r²SCAN run on Mg₂Rh₃Si (R3̄m, rhombohedral) finished: bulk modulus = 158 GPa
r²SCAN run on CoInGe (Pnma, orthorhombic), (001) surface plane finished: work function = 4.19 eV
HSE06 run on RbKS (Pnma, orthorhombic) finished: theoretical least direct gap = 3.30 eV
r²SCAN run on SrAs2S4 (P1) finished: density = 3.28 g/cm³, energy above competing phases = 54 meV/atom, cohesive energy = 3.55 eV/atom